{"compound": "TaW2Mo intermetallic", "space_group": "No. 216", "method": "r2SCAN", "Ta–Mo nearest-neighbor distance [Å]": 2.76, "Ta–W nearest-neighbor distance [Å]": 2.76, "nearest-neighbour spacing d(W–W) [Å]": 2.76}
{"compound": "LaGe3", "space_group": "R-3m", "method": "r2SCAN", "nearest-neighbour spacing d(Ge–Ge) [Å]": 2.62, "La–Ge nearest-neighbor distance [Å]": 3.18}